Simulation summary

At the r²SCAN with spin–orbit coupling level, Hf4VN4 (I4/m) shows a magnetic anisotropy constant of 0.58 MJ/m³, a magnetic anisotropy energy of 0.40 meV per magnetic atom and a spin magnetisation of 0.13 T.